DFT results

the reaction HCHO* → HCO* + H* on Mo(110) precovered with 1.8 CH2CHCHCH2 per nm², 1.12 nm² cell by rev-vdW-DF2 (remark: this method missed its lab check on clean surfaces' barriers; the layer has a lower arrangement that the search missed; any barrier to entering the layer is left out) -> apparent activation barrier, referenced to the gas-phase reactant -2.04 eV